Simulation summary

* HfCr2TiN2 (space group Pm): DFT-PBEsol total magnetic moment per atom 0.16 Bohr magnetons per atom
* YTiBr6 (space group Fm-3m): DFT-r2SCAN total magnetic moment per atom 0.12 Bohr magnetons per atom
* Ni5Cu3 (space group Cmmm): HSE12s total magnetic moment per atom 0.64 Bohr magnetons per atom
* Nb3Ru4Ni (space group I4/mmm): DFT-r2SCAN total magnetic moment per atom 0.07 Bohr magnetons per atom
* CrHgO2 (space group R-3m), udud magnetic order: mBEEF total magnetic moment per atom 0.00 Bohr magnetons per atom
* AcFeO6Br (space group P312), on the lattice of AcFeO6I: rSCAN (remark: doubtful) total magnetic moment per atom 0.33 Bohr magnetons per atom
* Mn2Pd4InSn (space group R-3m), ferromagnetic configuration: BEEF-vdW total magnetic moment per atom 1.07 Bohr magnetons per atom
* C4H8CuN2O4 (space group P21/c), under 6 GPa: rVV10 total magnetic moment per atom 0.05 Bohr magnetons per atom
* VHf3S4Te4 (space group P3m1), shear strain of +3.6% between the [11-20] and [0001] directions: rVV10 total magnetic moment per atom 0.10 Bohr magnetons per atom
* TiVSn2S8 (space group P2/m), -1% biaxial strain parallel to (001): r²SCAN+D3(BJ) total magnetic moment per atom 0.08 Bohr magnetons per atom
* Fe3Pt2 (space group P-3m1), in the unit cell of Fe3Ni2: DFT-PBEsol total magnetic moment per atom 1.75 Bohr magnetons per atom
* LiLu2FeO6 (space group R-3), all spins aligned parallel: DFT-PBEsol total magnetic moment per atom 0.30 Bohr magnetons per atom